According to MS1, tetragonal TiNi₂Ga intermetallic [P4/mmm, #123] ((001) biaxial strain, ε = +0.8%) has a DOS within ~0.2 eV of E_F of 0.727 states/eV per atom, an average Fermi velocity of 2.953 10⁵ m/s, a strain-induced change in total energy of 0.955 meV/atom and an average in-plane stress (σ_xx + σ_yy)/2 (tensile > 0) of 1.569 GPa.

At the BLYP level, VIr4Fe3 [I4/mmm] (remark: not the ground state) shows a DOS within ~0.2 eV of E_F of 1.115 states/eV per atom, a DOS spin polarization near E_F of -17.32 % and a largest on-site spin moment of 2.503 Bohr magnetons.

At the PBEsol level, tetragonal barium osmium phosphide Ba₂OsP₂ [I4/mmm, #139] (under 1 GPa pressure) shows a DOS within ~0.2 eV of E_F of 0.474 states/eV per atom, a DOS spin polarization near E_F of -33.17 % and a largest on-site spin moment of 0.263 Bohr magnetons.

According to LAK, ZnSbAs [P3m1] (-4.5% biaxial strain in the (0001) plane) has a DOS within ~0.2 eV of E_F of 0.314 states/eV per atom and an average Fermi velocity of 10.74 10⁵ m/s.

According to PBEsol, cubic cesium rubidium rhodium oxide Cs₂RbRhO₆ [Fm3̄m, #225] ((001) biaxial strain, ε = +2%) (remark: doubtful: the average over energy may be far from the value at the Fermi level itself, and can even change the other way) has a DOS within ~0.2 eV of E_F of 1.452 states/eV per atom.

According to PBEsol, cubic CaAu₄Sn intermetallic [F4̄3m, #216] has a DOS within ~0.2 eV of E_F of 0.253 states/eV per atom.

At the PBEsol level, Ba2GaSn2 [Cmc21] shows a DOS within ~0.2 eV of E_F of 0.659 states/eV per atom.

At the HISS+SOC level, Sc4PtPd2Zn [R-3m] shows a DOS within ~0.2 eV of E_F of 0.442 states/eV per atom.